First-principles data

bare Mo(110) versus β-Si3N4(0001) with 6.0 OH and 6.0 NH per nm², initial uptake of MoCl5 after the inhibitor 3-hexyne (100 Pa; a layer with a one-molecule gap in each cell wherever it stays), precursor at 10 Pa by transition-state theory on rev-vdW-DF2//r2SCAN+rVV10 (no better than guessing on published processes) (remark: this method missed its lab check on sticking probabilities; first steps on ideal surfaces, not a film's selectivity; the slab has a lower form; this approach missed its lab check on selectivity; uptake on Mo(110) may be too high; uptake on hydroxylated Si3N4 may be too high) -> log10 of the uptake rate on Mo(110) over that on hydroxylated Si₃N₄ at 250 °C 6.5, log10 of the uptake rate on Mo(110) over that on hydroxylated Si₃N₄ at 400 °C 6.0, log10 of the uptake rate on Mo(110) over that on hydroxylated Si₃N₄ at 550 °C 5.7
amorphous Si2N2O with 1.7 NH2, 3.4 OH and 3.4 NH per nm², etch step (*NH)2(*O)Si(OH) + HF(g) → (*NH)2SiF(OH) + *OH (HF breaking the Si-O back bond, with a neighbouring group of the surface as the proton's relay), at the Si that starts bonded to O at 1.62, O at 1.66, N at 1.70 and N at 1.73 Å, whose 1.66 Å bond breaks, 1.18 nm² cell by r2SCAN+rVV10 (remark: one patch of a glass that a learned potential made; one site of one small amorphous model; the surface is metastable, as it has a lower form) -> ZPE(adsorbed reactant state) − ZPE(separated reactants) 0.08 eV
gas-phase dissociative electron attachment e⁻ + HSCH2CH2SH → CH2CH2SH⁻ (as loosely held pieces) + SH, parent molecule: 1,2-ethanedithiol by PBE0-D3(BJ)//ωB97X-D3(BJ) (remark: not checked against measurements) -> 0 K thermochemical threshold energy 1.28 eV
SiHCH3* -> SiCH3* + H* on IrSi(011) with Si termination, in the b < a < c setting by r2SCAN+rVV10//rev-vdW-DF2 (remark: the same calculation in rev-vdW-DF2 missed its lab check; the saddle has no imaginary mode on a rigid slab) -> energy barrier for the surface reaction from the adsorbed initial state 0.53 eV
clean m-HfO₂(-111), surface Hf atom (bonded to 6 O, and to N of the adsorbate; 1.0 Å below the adsorbate-free surface's top heavy atom; one of 3 alike) beside the adsorbed product of the step Hf(NEtMe)4 → Hf(NEtMe)3* + NEtMe*, areal coverage of 0.76 per square nanometer by r2SCAN on r2SCAN+rVV10 geometries (remark: the product may have lower forms) -> ground-state Bader charge of Hf 2.61 e, atoms-in-molecules (AIM) charge on Hf with the core vacancy present and its charge counted 2.73 e, max–min spread in initial-state Hf 4f7/2 chemical shifts among like atoms 0.29 eV
gas-phase dissociation SiH(OMe)3 → SiH(OMe)2 + OCH3 by CCSD(T)//ωB97X-D3(BJ) (remark: not checked against measurements) -> ΔE_diss(0 K) 5.30 eV
process e⁻ + WF₅(OH) → WF₅ + OH⁻ (dissociative attachment, gas phase) by r2SCAN-D4//ωB97X-D3(BJ) (remark: not checked against measurements) -> 0 K thermochemical threshold energy 2.78 eV
gas-phase dissociative ionization e⁻ + MoMe(CO)2 → MoMe(CO)⁺ + CO + 2 e⁻ by CCSD(T)//ωB97X-D3(BJ) (remark: not checked against measurements; some of this molecule's thresholds have a large triples correction) -> 0 K thermochemical threshold energy 8.57 eV
anatase titanium(IV) oxide (space group I4₁/amd), diffusion of interstitial Co, path: the lowest for long-range travel, charge +3 by DFT-HSE06 (remark: a rival form or path lies close; the supercell may bias an open shell's anisotropy; not checked against measurements) -> lowest principal value of the elastic dipole difference, saddle point minus orientation-averaged ground state (positive = expansive) -1.8 eV, intermediate principal component of the activation elastic dipole, saddle point minus orientation-averaged ground state (positive if it expands the crystal) 1.4 eV, largest principal value of the saddle-point elastic dipole tensor relative to the orientationally averaged ground-state dipole tensor (positive for lattice expansion) 5.0 eV
HCOOH adsorbate on F-modified α-cristobalite SiO₂(101) (F: 4.9 nm⁻²), 0.61 intact molecules per nm² by r2SCAN+rVV10 -> slab deformation energy 0.05 eV, ΔE_def of the adsorbate 0.01 eV, interaction energy of the strained adsorbate and surface in the distortion/interaction analysis -0.53 eV, nonlocal vdW term of the adsorption energy -0.16 eV, change in zero-point energy upon adsorption 0.04 eV, top harmonic vibrational wavenumber of the adsorbate 3648 cm^-1
amorphous In-Ga-Zn oxide (In:Ga:Zn = 2:1:1), In atom (bonded to 6 O at 2.10 to 2.55 Å), defect-free, quenched sample 5 by HSE06 on r2SCAN geometries (remark: such values missed their lab check, which had only other elements; a learned potential made the glass) -> ¹¹⁵In nuclear quadrupole coupling constant (C_Q) -105 MHz
loss of one Cl atom from adsorbed AlH(CH₃)Cl to the surface, forming AlH(CH₃)* and Cl*, on Al-terminated Al₃Ti(110) by r2SCAN+rVV10//rev-vdW-DF2 (remark: this method puts whole depositions too far uphill) -> reaction energy at infinite separation of the adsorbed species 0.23 eV
Ru(CO)₂(a) → Ru(CO)(a) + CO(a) on the ruthenium (10-11) surface by harmonic transition-state theory on RPBE//rev-vdW-DF2 -> log10 of the forward rate coefficient in s⁻¹ at 200 °C 10.6, log10 of the forward rate coefficient in s⁻¹ at 300 °C 11.1, log10 of the forward rate coefficient in s⁻¹ at 400 °C 11.5, lg(k_rev/s⁻¹) at 300 °C, site-normalised, unit coverages 8.8
gas-phase reaction Sc(MeCp)3 + H2O → Sc(MeCp)2(OH) + MeCpH by ωB97M(2)//PBE0-D3(BJ) (remark: not checked against measurements; the reactants first form a complex; the barrier from the reactants' complex may be much higher) -> ΔH^‡ at 298 K for one step, referenced to isolated reactants -15.2 kJ/mol
gaseous CHBrI2⁺, doublet, rearranged, cation of: bromodiiodomethane by ωB97X-D3(BJ) -> carbon–hydrogen distance 1.084 Å, carbon–bromine distance 1.871 Å, minimum C-I distance 2.119 Å
osmium (space group P6₃/mmc), Co_Os by PBEsol on r2SCAN geometries -> μ(Co) 0.0 μ_B